{"formula": "MgCoAs(110) surface", "sg": "Pnma", "case": "d_slab = 5.0 Å", "xc": "PBEsol+SOC", "DOS within ~0.2 eV of EF [states/eV per atom]": 0.722, "maximum site-projected spin moment [μB]": 1.362, "largest orbital moment magnitude on any atom [μB]": 0.083}
{"formula": "MgBe2Se3(010) surface", "sg": "Cc", "case": "d_slab = 11.5 Å", "xc": "DFT (PBEsol)", "surface energy [J/m²]": 0.53}
{"formula": "CrAl3", "sg": "I4/mmm", "case": "tungsten-for-chromium substitution, site fraction 1/8", "xc": "PBEsol+DMFT", "largest long-lived d-shell local moment in the paramagnetic state [μB]": 1.912, "largest instantaneous d-shell magnetic moment [μB]": 2.602}
{"formula": "TiV2NbO8", "sg": "Cmm2", "case": "tungsten-for-niobium substitution, site fraction 1/4", "xc": "DFT (r2SCAN)", "remark": "doubtful", "substitution energy [eV]": 1.87}
{"formula": "Sc6PtSe2", "sg": "P-62m", "case": "neutral scandium vacancy (11-fold site), 27 atoms/cell", "xc": "hybrid DFT (HSE06)", "DOS within ~0.4 eV of EF [states/eV per atom]": 0.685}
{"formula": "BeCd2ZnS4", "sg": "R3m", "xc": "DFT (PBEsol)", "lowest zone-centre optic mode frequency (negative when imaginary) [cm^-1]": 33.79, "orientationally averaged electronic relative permittivity εr,∞": 6.087, "zero-frequency electronic refractive index (directional average)": 2.467}
{"formula": "Li6NCl3", "sg": "P-3m1", "xc": "DFT (r2SCAN)", "unit cell dimension a [angstrom]": 3.615, "c lattice constant [angstrom]": 12.41}
{"formula": "IrP2", "sg": "P21/c", "xc": "hybrid DFT (HSE06)", "remark": "doubtful: it includes the strain energy of another functional's geometry", "heat of formation [eV per atom]": -0.92}
{"formula": "In3AlN4", "sg": "Pm", "case": "neutral indium vacancy (site 6 of 6), 32 atoms/cell", "xc": "r²SCAN+D3(BJ)", "total spin magnetic moment of the cell [μB]": 3, "maximum site-projected spin moment [μB]": 0.705}
{"formula": "MgPd8", "sg": "I4/mmm", "case": "(100) surface, 12.4 Å film", "xc": "DFT (PBEsol)", "workfunction [eV]": 4.80}
{"formula": "Zr4NS", "case": "(110) film, about 8 Å thick ({100} on the underlying tetragonal axes), with Se for the outermost S", "xc": "HISS+SOC", "DOS within ~0.2 eV of EF [states/eV per atom]": 0.664}
{"formula": "Sr2PdAg", "sg": "P4/mmm", "xc": "DFT (PBEsol)", "ΘD (elastic) [K]": 195.7}
{"formula": "Ti16Cu2Ag9", "sg": "C2/m", "case": "far pair", "xc": "MACE-MPA-0 (machine-learned potential)", "defect–defect interaction energy (negative if attractive) [eV]": -0.038}
{"formula": "FeNbO4", "sg": "C2/m", "case": "F substituting for O (site 2 of 4), 1 in 24", "xc": "hybrid DFT (HSE06)", "remark": "not the ground state", "unit cell dimension a [angstrom]": 12.58, "cell parameter along the b axis [angstrom]": 3.841, "c lattice constant [angstrom]": 6.678, "mean distance between the dopant and its 2 nearest neighbours [angstrom]": 2.030, "relative change in volume per atom [%]": 0.957}
{"formula": "V6RhCo", "sg": "Pm-3", "xc": "BEEF-vdW", "DOS within ~0.4 eV of EF [states/eV per atom]": 1.058}
{"formula": "CoNi4(110) surface", "sg": "I4/m", "case": "d_slab = 7.8 Å", "xc": "HISS", "calculated band-gap energy [eV]": 0.00}
{"formula": "CsLiHgSe2", "sg": "I-4m2", "xc": "hybrid DFT (HSE06)", "hole eff. mass (directional harmonic avg.) [m_e]": 0.540}
{"formula": "Zn2Cd2S3Se", "sg": "Pmm2", "xc": "DFT-LDA", "average volume per atom [Å³ per atom]": 22.3}
{"formula": "Ca2Pd3Sn2", "sg": "R3m", "xc": "hybrid DFT (HSE06)", "DOS within ~0.4 eV of EF [states/eV per atom]": 0.435}
{"formula": "Ti3TaIn2C2", "sg": "P3m1", "xc": "vdW-DF3-opt1", "DOS within ~0.2 eV of EF [states/eV per atom]": 0.382}
{"formula": "InAl3Te2S2", "sg": "Cm", "xc": "HSE06+D3", "average volume per atom [Å³ per atom]": 27.4}
{"formula": "IrPdSi2(010) surface", "sg": "P21/m", "case": "d_slab = 8.8 Å", "xc": "hybrid DFT (HSE06)", "DOS within ~0.2 eV of EF [states/eV per atom]": 0.325}
{"formula": "Sc6SiSe5", "sg": "C2/m", "xc": "hybrid DFT (HSE06)", "remark": "doubtful: it includes the strain energy of another functional's geometry", "heat of formation [eV per atom]": -1.67}
{"formula": "BaCoS2O8", "sg": "C2/m", "case": "neutral oxygen vacancy (site 3 of 3), 36-atom host supercell, chemical potentials taken from the elemental phases", "xc": "DFT (PBEsol)", "E_f [eV]": 2.99}